At the LDA level, the (110) face of antimony thiophosphate (No. 20) (10.9 Å thick film) (remark: doubtful: the cells may differ in a second way, such as a distortion that only some of them made, so their differences needn't come from the stated change) shows an electron affinity χ of 4.33 eV. At the PBEsol level, the (110) face of Ga$_2$Si$_2$O$_7$ (No. 12) (4.8 Å thick film) shows an electron affinity χ of 4.94 eV. According to r2SCAN+SOC, neutral Va$_{Al}$ (10-fold site) in Al$_4$Ag$_6$Y (No. 187) (supercell of 33 atoms) has a DOS within ~0.4 eV of E$_F$ of 0.382 states/eV per atom. According to r2SCAN+D3(BJ), a free-standing 2D crystal of Ta$_2$Te$_2$Se (No. 12) (2-layer slab) has a ⟨d$_{NN}$⟩ of 2.679 angstrom, a thickness between the outermost atoms of 11.34 angstrom and a mean spacing of neighbouring layers of 6.949 angstrom.